Simulation summary

Ti2WCo3Al2Ge (Pm) by GGA-PBEsol => density of states within about 0.4 eV of the Fermi level 0.773 states/eV per atom